| Formula | Symmetry | System | Functional | Remark | Result | experiment |
|---|---|---|---|---|---|---|
| orthorhombic Cu₁₄AuRh | Amm2 | neutral Au_{Cu} defect (site 1 of 7), 48-atom cell, from the pure elements | SevenNet-0 (machine-learned potential) | - | E_f 0.02 eV | - |
| SrAl2Se4 | Cccm | Hg substituting for Al, 1 in 16 | r2SCAN | - | unit-cell parameter a 6.283 Å; cell parameter along the b axis 11.00 Å; unit-cell edge length c 11.05 Å; average distance from the dopant site to its 4 nearest neighbors 2.649 Å; relative variation of the volume per atom 0.594 % | - |
| rhombohedral Ti₂MgC | R3m | P_{C} defect, 1 in 7 | r²SCAN+D3(BJ) | - | density of electronic states g(E) within roughly 0.4 eV on either side of the Fermi level 0.664 states/eV per atom | - |
| cubic spinel Ga₂ZnO₄ | - | Se_{Ga} defect, 1 in 8 | HSE06 | - | ΔE_sub 6.95 eV | - |
| Na2ZrCl6 | R-3 | sheet, 4 layers | HSEsol | - | VBM depth below vacuum 8.93 eV | - |
| LaPO4 | P21/c | F substituting for O (site 2 of 4), 1 in 16 | r2SCAN | - | total spin magnetic moment of the cell 1 μ_B; maximum atom-resolved spin moment 0.265 μ_B | - |
| orthorhombic PdNaKSe₂ | Cmc2₁ | - | PBEsol | without LO-TO splitting | ω_max(Γ) 240 cm-1 | - |
| trigonal PtAgRbF₆ | P312 | neutral Oᵢ defect, 27-atom cell | PBEsol | - | largest atomic shift in the host crystal 1.708 Å | - |
| orthorhombic MoV₂B₄ | Immm | C_{B} defect (9-fold site), 1 in 20 | HSE12s | - | density of electronic states g(E) within roughly 0.4 eV on either side of the Fermi level 0.321 states/eV per atom | - |
| CoGeO3 | C2/c | (001) surface, 7.4 Å film | HSE06 | - | specific surface energy 1.29 J m⁻² | - |
| hexagonal InZr₄SiC₂ | P6̄m2 | neutral V_{In} defect, 32-atom cell, from the pure elements | r²SCAN+D3(BJ)-ATM | - | E_f 2.97 eV | - |
| PdBiTe | P213 | - | r2SCAN | - | unit-cell parameter a 6.726 Å | a = 6.656 Å (cobaltite type) |
| orthorhombic PdRh₂La₂(100) surface | Immm | 9.1 Å film | HSE06 | - | WF 2.91 eV | - |
| tetragonal Al₂Nb₃(100) surface | P4/mbm | 17.4 Å film | HSE06 | - | WF 4.17 eV | - |
| UNi5 | F-43m | Fe substituting for Ni (16-fold site), 1 in 20 | PBEsol | doubtful | unit-cell parameter a 6.682 Å; average distance from the dopant site to its 16 nearest neighbors 2.797 Å; relative variation of the volume per atom 0.450 % | - |
| cubic Rh₇Sc₄Ge₆ | Im3̄m | Si_{Ge} defect, 1 in 12 | r²SCAN+SOC | - | density of electronic states g(E) within roughly 0.4 eV on either side of the Fermi level 0.410 states/eV per atom | - |
| tetragonal V₅B₂P | I4/mcm | neutral v_{P} defect, 32-atom cell | r2SCAN | - | average outward relaxation of the first-neighbor shell around the defect -0.013 Å; largest atomic shift in the host crystal 0.065 Å | - |
| orthorhombic AlCu₂TeSe₂(100) surface | Cmc2₁ | 17.7 Å film | vdW-DF2 | doubtful: it includes the strain energy of another functional's geometry | specific surface energy 0.36 J m⁻² | - |
| gittinsite (ZrCaSi₂O₇) | - | Ge_{Si} defect, 1 in 6 | r2SCAN | - | unit-cell parameter a 6.904 Å; cell parameter along the b axis 8.706 Å; unit-cell edge length c 4.722 Å; average distance from the dopant site to its 4 nearest neighbors 1.750 Å; relative variation of the volume per atom 1.414 % | - |
| rhombohedral B₅PAs₃Sb | R3m | - | PBEsol | - | average electron effective mass 0.32 mₑ | - |
| tetragonal Al₃ZnRu₂ | P4/mmm | - | PBEsol | - | B0 169 GPa | - |
| rhombohedral SnPb₃S₃Se(112̄0) surface | R3m | 4.2 Å film | PET-OMAD-S (machine-learned potential) | - | specific surface energy 0.24 J m⁻² | - |
| trigonal Hg₃Cd₄MgS₈ | P3m1 | Zn_{Hg} defect (site 3 of 3), 1 in 9 | PBEsol | - | ΔE_sub -1.20 eV | - |
| CuPd₃Ba₃ | - | slab model of the (001) surface, about 15 Å thick (on the ordered crystal's own axes), with Pt for the outermost Pd | HSE06 | - | calculated band gap 0.00 eV | - |